Computed values

Compound  Symmetry  System  Functional  Remark  Electron affinity [eV]  measured
PbZnSeTe  P3m1  sheet, 1 layer  r2SCAN+rVV10  doubtful  4.30  -
Hf2Se6Sn  -  vanadium substituting for tin in a sheet, on 1 of 4 sublattice sites  r2SCAN+rVV10  -  5.81  -
Ba4SSe3  R-3m  (11-20) surface, 9.2 Å film  SOGGA  -  2.01  -
monoclinic Ba2SnTe3  C2/c, #15  (001) slab, slab thickness = 18.1 Å  HISS  -  2.12  -
monoclinic ordered ScSbSe1.5Te1.5  Cm, #8  ultrathin sheet, 1 ML  LDA  doubtful  4.31  -
tetragonal ordered Mg0.5Zn0.5O  P4/nmm, #129  (100) slab, slab thickness = 4.5 Å  r2SCAN+rVV10  -  3.98  -
trigonal CdPb2Te3  P-3m1, #164  (10-10) slab, slab thickness = 11.6 Å  HSE06  -  4.01  -
SnSr2  -  (001)-oriented film, thickness ≈ 10 Å, Eu substituted for the outermost Sr  HSE06  -  2.25  -
monoclinic Ca2CuF8  C2/m, #12  (100) slab, slab thickness = 13.3 Å  PBEsol  -  6.99  -
orthorhombic K2Pd3Te4  Fmmm, #69  (001) slab, slab thickness = 13.5 Å  HSEsol  -  2.94  -
tetragonal ordered In0.2Ga0.8As  I-4m2, #119  (100) slab, slab thickness = 8.1 Å  HSE06  -  3.73  -
hexagonal magnesium oxide (MgO)  P6_3mc, #186  (10-10) slab, slab thickness = 11.3 Å  HSE03  -  2.66  MgO (Fm-3m): electron affinity 1.2 eV
BaCuAs  P213  (001) surface, 9.9 Å film  HSEsol  -  1.89  -
K2CuCoH6  P-3m1  (11-20) surface, 11.1 Å film  LDA  -  2.52  -
monoclinic S2SnSr  P2_1/m, #11  (100) slab, slab thickness = 12.6 Å  HSE06  -  3.32  -
Cd6S5Te  C2  (100) surface, 12.6 Å film  PBEsol  -  4.44  -